First-principles data

According to rev-vdW-DF2, the reaction MoOCl4* → MoCl4* + O* on Mo(321) precovered with 5.4 Si per nm² (1.11 nm² cell) (remark: the barrier may be too high, as the path starts above the reactants' lowest state; further bonds break past the saddle) has a dTS(Mo-O), breaking bond of 3.13 Å, an imaginary frequency of the transition state (magnitude, rigid slab) of 27 cm⁻¹, a net Bader charge of the adsorbate at the transition state of -2.37 e and a change in forward activation energy on including zero-point energy of -0.03 eV.